Computed values

Task: estimate the rev-vdW-DF2 result for the band of the Hf-Cl stretch of Cl bonded to Hf (2 modes per cell) at the reacting site after the step O-H* + HfCl4 → O-HfCl3* + HCl on α-cristobalite SiO2(101) with a trimethylsiloxy grafting density of 2.4 nm⁻² and 2.4 OH groups per nm² (A_cell = 1.6 nm²) (remark: one of several forms of this termination; the product may have lower forms).
Answer: mean length of the stretching bonds 2.328 Å